Simulation summary

compound & case & method & remark & work function with the adsorbate present [eV] \\
\hline
pristine cobalt (0001) substrate & reacted GaCl3 (split into ClGa (on Co) and 2 × Cl (on Co)), at a coverage of 1.19/nm² & r²SCAN on r²SCAN+rVV10 geometries & other products may be lower & 5.37 \\
Ir(111), with a quarter layer of O in fcc hollows (2×2) & intact adsorbed SiBr4, coverage 0.98 per nm² & r²SCAN on r²SCAN+rVV10 geometries & at best metastable, as a reacted form is lower & 5.54 \\
bare TiN(100) surface & adsorbed product of the step SiH4 → SiH3* + H*, at a coverage of 0.86/nm² & r²SCAN on r²SCAN+rVV10 geometries & the program warned about the relaxation's electronic state; the product may have lower forms & 3.89 \\
pristine palladium (111) substrate & reacted AsH3 (split into As (on Pd) and 3 × H (on Pd)), at a coverage of 0.95/nm² & r²SCAN on r²SCAN+rVV10 geometries & other products may be lower & 5.18 \\
pristine molybdenum (110) substrate & intact adsorbed dicobalt hexacarbonyl tert-butylacetylene, at a coverage of 0.65/nm² & r²SCAN on r²SCAN+rVV10 geometries & partly dissociated, with a bond stretched by over 18% & 4.74 \\
pristine platinum (111) substrate & adsorbed product of the step Pt(MeCp)Me3 → C9H15Pt* + H* (Pt(MeCp)Me3 dissociates at a C-H bond of the ring's methyl), at a coverage of 0.94/nm² & r²SCAN on r²SCAN+rVV10 geometries & the program warned about the relaxation's electronic state; the product may have lower forms & 4.01 \\
bare Cu(111) & adsorbed product of the step NH2* → NH* + H* (earlier: NH2 is adsorbed alone), coverage 1.14 per nm² & r²SCAN on r²SCAN+rVV10 geometries & the product may have lower forms & 4.63 \\